Calculations on a two-dimensional structure of MoSeTe (#156) (1L) with HSE06 yield a calculated electronic band gap of 1.9 eV.